First-principles data

According to rev-vdW-DF2//r²SCAN+rVV10, an inhibitor layer of butanal (bound by butanal + H* → C4H9O*) on β-Si3N4(0001) with 6.0 OH and 6.0 NH per nm² (1.50 nm² cell) (remark: r2SCAN+rVV10 missed its lab check on layers' densities and losses; the slab has a lower form; this layer may not form) has a ΔE per molecule added, θ = 4 → 4.7 nm⁻² of -0.46 eV, a ΔE per molecule added, θ = 4.7 → 5.3 nm⁻² of -0.56 eV, a ΔE per molecule added, θ = 5.3 → 6 nm⁻² of -0.29 eV and a ΔE per molecule added, θ = 6 → 6.7 nm⁻² of 4.35 eV.

At the PBEsol on HSE06 geometries level, the point defect Ir_i in α-quartz O2Si (charge +1, spin 1, about C2 symmetry, nucleus: O with 2 Si at 1.62 to 1.64 Å, 2.58 Å from the atom with the most spin, mean of 2 alike) shows a ¹⁷O A_iso of -30.2 MHz, a ¹⁷O dipolar hyperfine coupling T (A∥ = a_iso + 2T) of -4.39 MHz, a ¹⁷O quadrupole coupling constant of -4.98 MHz and a net unpaired spin inside the atomic Voronoi polyhedron of 0.069 electrons.

According to ωB97M-V/C-PCM//B3LYP-D4 with no outer waters, the reaction of [Pd(H2O)4]²⁺ with CH2N5⁻ in water to give [Pd(CH3N5)(OH)(H2O)2]⁺ and H2O (ligand, in any protonation state: 5-aminotetrazolate) (remark: the same calculation in ωB97M-V/SMD missed its lab check) has a binding constant expressed as log10 K at 25 °C of 25.0.

At the RPBE//rev-vdW-DF2 level, the SiCl2SiCl3* fragmentation step giving SiCl3* + SiCl2* on a NiSi(111) slab with an Ni/Si mixed termination (remark: an earlier saddle may be higher) shows a reaction barrier measured from the adsorbed reactant of 0.91 eV.

At the B3LYP-D4/C-PCM level, the aqueous H2O2 etch step on an oxidized Ti nitride surface (cluster Ti(OH)3-NHTi(OH)3, Ti-N bond broken, O-O bond kept) (with 3 extra explicit water molecules and 1 M etchant, route where the new group first attaches to the metal) (remark: this method missed its lab check; the metal has fewer neighbors than in many solids, so may react far more easily than its film; the metal may hold too few waters; ωB97M-V's barriers on metals are below measured ones; forms with a further bridge, which can be much lower, were left out) shows a free-energy increase ΔG at 25 °C between the two states identified by ωB97M-V as setting the barrier of 25.3 kJ mol⁻¹.

At the ωB97M-V/C-PCM//B3LYP-D4 level, the aqueous cleavage of the Si-O bond of Si(CH3)(OCH3)(CH2OC(O)(C(CH3)(=CH2)))-OCH3 by OH⁻ (associative pathway, 3 additional explicit waters, etchant concentration 1 mol/L) (remark: this method missed its lab check) shows an activation free energy at 25 °C (largest rise from the reactants or any earlier minimum) of 55.9 kJ mol⁻¹ and a log10 of the Eyring rate constant per bond (s⁻¹) at 25 °C and 1 M etchant of 3.0.

At the rev-vdW-DF2 level, platinum cluster (n = 4) on a monolayer WSe2 support (most favorable adsorption geometry found, cluster unreacted with the surface) (remark: the same calculation in r2SCAN+rVV10 missed its lab check) shows an average adatom–adatom binding energy per atom of the cluster, isolated-adatom reference (positive = attractive) of 1.06 eV, a per-atom energy with the bulk metal as zero of 2.17 eV and an E_2 + E_2 − E_N (adsorbed clusters, N the total number of atoms) of 3.32 eV.

At the RPBE//r²SCAN+rVV10 level, the reaction O-Hf(NEtMe)3* → O-Hf(NEtMe)(NMeCHMe)* + HNEtMe (hydrogen transfer between ligands; following O-H* + Hf(NEtMe)4 → O-Hf(NEtMe)3* + HNEtMe; the grafted Hf is bonded to two O of the surface) on hydroxylated m-HfO2(-111) (2.3 terminal OH nm⁻², 2.3 bridging OH nm⁻²) (in-plane supercell area 1.31 nm²) (remark: not checked against measurements) shows a reaction energy to the separated products of 1.29 eV, a reaction energy to separated products at the most favourable site found of 1.15 eV, a ΔE_rxn (adsorbed products, before desorption) of 1.03 eV and an E_des of the gaseous product of 0.26 eV.

At the HSE06 on r²SCAN geometries level, GaAs:Ge (F-43m, N_Ge = 6.9×10²⁰ cm⁻³, 3.12% of As sites) (neutral dopants in a periodic supercell, undoped r2SCAN lattice parameters, without SOC) (remark: this method missed its lab check) shows a calculated ΔE_g on doping (host-like band edges) of -0.071 eV.

At the r2SCAN meta-GGA level, a regular Si-O bond near the interface of monoclinic HfO2(001) on amorphous SiO2 (0.6 Å into the amorphous SiO2 from interface 1, total charge 0, reaction: Si-O + H2O → Si-OH + H-O) (remark: one path at one site in one model; the bonds that change differ from those named; not checked against measurements) shows a forward reaction barrier of 1.44 eV, a reverse activation energy of 1.42 eV and a ΔE = E_final − E_initial of 0.02 eV.

According to PBEsol (partly with r²SCAN force constants) + T-matrix and Boltzmann transport, the point defect Cu_i in zinc-blende AsGa (space group No. 216) ([defect] = 1×10²⁰ cm⁻³, q = +1, ignoring scattering from mobile carriers) (remark: the same calculation in r2SCAN missed its lab check on dopants that give free carriers; the defect's scattering is probably a little low; rough, as an atom is too loosely held to be harmonic; rough, as it relaxed to another structure than r2SCAN's; that move may be an artifact of one k-point) has a 300 K lattice thermal conductivity with phonon MFPs boundary-limited to 20 nm of 4.76 W/(m K), a 300 K lattice thermal conductivity with phonon MFPs boundary-limited to 100 nm of 8.56 W/(m K) and a 300 K lattice thermal conductivity with phonon MFPs boundary-limited to 1000 nm of 13.1 W/(m K).

According to ωB97X-D3(BJ), the transition state of the gas-phase ligand exchange MoCl5 + Si2H6 → MoHCl4 + SiH3SiH2Cl (doublet path) has a d(Si–Cl) of the forming bond of 2.49 Å and a Mayer bond order (MBO) of the Si–Cl bond being formed of 0.45.